When monoclinic hafnium(IV) oxide (P21/c) (laterally constrained uniaxial deformation normal to (001), baddeleyite structure, a < b < c, monoclinic angle β = 100°) is calculated with r²SCAN, the in-plane normal stress (along [010], at the highest stress, positive in tension) is 9.65 GPa, the in-plane normal stress (perpendicular to [010] in the plane, at the highest stress, positive in tension) is 6.68 GPa, the shortest Hf-O distance (among the unstrained crystal's neighbours, at the highest stress) is 2.04 Å, the longest Hf-O distance (among the unstrained crystal's neighbours, at the highest stress) is 2.45 Å, the shortest O-O distance (among the unstrained crystal's neighbours, at the highest stress) is 2.58 Å and the longest O-O distance (among the unstrained crystal's neighbours, at the highest stress) is 2.63 Å.
We ran r²SCAN on hexagonal gallium mononitride (P63mc) (wurtzite-type, uniaxial deformation normal to (11-20) without Poisson relaxation) and found that its in-plane normal stress (along [0001], at the highest stress, positive in tension) is 10.9 GPa, its in-plane normal stress (perpendicular to [0001] in the plane, at the highest stress, positive in tension) is 14.6 GPa, its shortest Ga-N distance (among the unstrained crystal's neighbours, at the highest stress) is 1.97 Å and its longest Ga-N distance (among the unstrained crystal's neighbours, at the highest stress) is 2.25 Å.
We ran r²SCAN on hexagonal carborundum (P63mc) (4H structure, uniaxial strain ⊥ (10-10), zero transverse strain) and found that its in-plane normal stress (along [-12-10], at the highest stress, positive in tension) is 6.23 GPa, its in-plane normal stress (perpendicular to [-12-10] in the plane, at the highest stress, positive in tension) is 4.82 GPa, its shortest Si-C distance (among the unstrained crystal's neighbours, at the highest stress) is 1.89 Å and its longest Si-C distance (among the unstrained crystal's neighbours, at the highest stress) is 2.21 Å.
We ran r²SCAN on hexagonal aluminium nitride (P63mc) (wurtzite, equibiaxial tensile strain in the (0001) plane, out-of-plane stress relaxed) and found that its in-plane normal stress (along [2-1-10], at the highest stress, positive in tension) is 25.2 GPa, its in-plane normal stress (perpendicular to [2-1-10] in the plane, at the highest stress, positive in tension) is 25.2 GPa, its shortest Al-N distance (among the unstrained crystal's neighbours, at the highest stress) is 1.91 Å and its longest Al-N distance (among the unstrained crystal's neighbours, at the highest stress) is 1.97 Å.
We ran r²SCAN on cubic carbon (Fd-3m) (uniaxial deformation normal to the (111) planes, Poisson effect suppressed) and found that its in-plane normal stress (along [1-10], at the highest stress, positive in tension) is 5.62 GPa, its in-plane normal stress (perpendicular to [1-10] in the plane, at the highest stress, positive in tension) is 5.62 GPa, its shortest C-C distance (among the unstrained crystal's neighbours, at the highest stress) is 1.54 Å and its longest C-C distance (among the unstrained crystal's neighbours, at the highest stress) is 1.80 Å.
We ran r²SCAN on cubic copper (Fm-3m) (uniaxial deformation normal to the (100) planes, Poisson effect suppressed) (remark: past the first instability in r2SCAN) and found that its in-plane normal stress (along [010], at the highest stress, positive in tension) is 15.1 GPa, its in-plane normal stress (perpendicular to [010] in the plane, at the highest stress, positive in tension) is 15.1 GPa, its shortest Cu-Cu distance (among the unstrained crystal's neighbours, at the highest stress) is 2.53 Å and its longest Cu-Cu distance (among the unstrained crystal's neighbours, at the highest stress) is 2.97 Å.
When hexagonal elemental ruthenium (P63/mmc) (under equibiaxial tensile strain in the (10-10) plane, relaxed along the normal) is calculated with r²SCAN (remark: past the first instability in r2SCAN), the in-plane normal stress (along [-12-10], at the highest stress, positive in tension) is 38.5 GPa, the in-plane normal stress (perpendicular to [-12-10] in the plane, at the highest stress, positive in tension) is 50.9 GPa, the shortest Ru-Ru distance (among the unstrained crystal's neighbours, at the highest stress) is 2.65 Å and the longest Ru-Ru distance (among the unstrained crystal's neighbours, at the highest stress) is 3.06 Å.
We ran r²SCAN on tetragonal moly disilicide (I4/mmm) (C11b-type structure, uniaxially strained normal to (110), without Poisson contraction) (remark: past the first instability in r2SCAN) and found that its in-plane normal stress (along [001], at the highest stress, positive in tension) is 7.81 GPa, its in-plane normal stress (perpendicular to [001] in the plane, at the highest stress, positive in tension) is 8.29 GPa, its shortest Mo-Si distance (among the unstrained crystal's neighbours, at the highest stress) is 2.6 Å, its longest Mo-Si distance (among the unstrained crystal's neighbours, at the highest stress) is 3.03 Å, its shortest Si-Si distance (among the unstrained crystal's neighbours, at the highest stress) is 2.57 Å and its longest Si-Si distance (among the unstrained crystal's neighbours, at the highest stress) is 3.05 Å.
We ran r²SCAN on cubic gallium monoarsenide (F-43m) (under equibiaxial tensile strain in the (110) plane, relaxed along the normal) and found that its in-plane normal stress (along [001], at the highest stress, positive in tension) is 12.7 GPa, its in-plane normal stress (perpendicular to [001] in the plane, at the highest stress, positive in tension) is 12.6 GPa, its shortest Ga-As distance (among the unstrained crystal's neighbours, at the highest stress) is 2.54 Å and its longest Ga-As distance (among the unstrained crystal's neighbours, at the highest stress) is 2.84 Å.
We ran r²SCAN on orthorhombic titanium disilicide (Fddd) (C54 structure, b < a < c, uniaxial strain perpendicular to (001), in-plane lattice parameters fixed) (remark: past the first instability in r2SCAN) and found that its in-plane normal stress (along [100], at the highest stress, positive in tension) is 5.94 GPa, its in-plane normal stress (perpendicular to [100] in the plane, at the highest stress, positive in tension) is 9.22 GPa, its shortest Ti-Si distance (among the unstrained crystal's neighbours, at the highest stress) is 2.71 Å, its longest Ti-Si distance (among the unstrained crystal's neighbours, at the highest stress) is 2.95 Å, its shortest Si-Si distance (among the unstrained crystal's neighbours, at the highest stress) is 2.55 Å and its longest Si-Si distance (among the unstrained crystal's neighbours, at the highest stress) is 2.88 Å.
We ran r²SCAN on cubic nickel monoaluminide (Pm-3m) (under equibiaxial tensile strain in the (100) plane, relaxed along the normal) (remark: past the first instability in r2SCAN) and found that its in-plane normal stress (along [010], at the highest stress, positive in tension) is 30.8 GPa, its in-plane normal stress (perpendicular to [010] in the plane, at the highest stress, positive in tension) is 30.8 GPa, its shortest Ni-Ni distance (among the unstrained crystal's neighbours, at the highest stress) is 2.54 Å, its longest Ni-Ni distance (among the unstrained crystal's neighbours, at the highest stress) is 3.55 Å, its shortest Al-Al distance (among the unstrained crystal's neighbours, at the highest stress) is 2.54 Å and its longest Al-Al distance (among the unstrained crystal's neighbours, at the highest stress) is 3.55 Å.
We ran r²SCAN on cubic aluminium (Fm-3m) (under equibiaxial tensile strain in the (111) plane, relaxed along the normal) and found that its in-plane normal stress (along [1-10], at the highest stress, positive in tension) is 8.43 GPa, its in-plane normal stress (perpendicular to [1-10] in the plane, at the highest stress, positive in tension) is 8.43 GPa, its shortest Al-Al distance (among the unstrained crystal's neighbours, at the highest stress) is 2.78 Å and its longest Al-Al distance (among the unstrained crystal's neighbours, at the highest stress) is 3.16 Å.